optB86b-vdW on r2SCAN geometries predicts that vacancy-mediated tungsten self-diffusion in trigonal C1 W2 (space group No. 162) (self-diffusion) (remark: not checked against measurements; activation energies built on it missed their lab check) has an Em along [001] of 2.64 eV and an upper bound on the migration barrier for three-dimensional diffusion of 2.89 eV. DFT (PBEsol) predicts that an adatom of calcium on the C15 Al2Ca(311) surface with calcium as the outermost layer (lowest-energy termination, no surface reconstruction) (remark: the same calculation in r2SCAN missed its lab check on pure metals' adatoms; this ideal face wouldn't be stable in equilibrium) has a migration barrier parallel to [0-11] of 0.99 eV and a migration energy in the [0-11] direction referenced to the lowest metastable state on the path of 0.80 eV. r2SCAN meta-GGA predicts that a vacant Sc site on the Sc/Si-terminated (001) facet of ScSi (structure type CrB) (non-reconstructed surface) (remark: this method missed its lab check on pure metals' adatoms; a lower path may exist) has a migration barrier parallel to [100] of 1.57 eV, a ΔEf + ΔEm for diffusive transport along [100], stoichiometric crystal at 300 °C of 2.72 eV, an activation energy for migration across [100] of 2.81 eV and an activation energy for diffusion perpendicular to [100] (formation + migration), stoichiometric crystal at 300 °C of 3.96 eV. DFT (PBEsol) gives interstitial beryllium diffusion in ferroelectric orthorhombic HfO2 (path: the lowest for long-range travel along one line, charge +2) (remark: not checked against measurements) a migration barrier of 0.83 eV, a ΔVm (> 0 if the migration barrier rises under compression) of -0.4 Å3, a dE_m/dε for in-plane biaxial strain, (001) plane (ε > 0 in tension) of 13 meV/% and a dE_m/dε (uniaxial stress ∥ [100], tensile ε > 0) of 18 meV/%.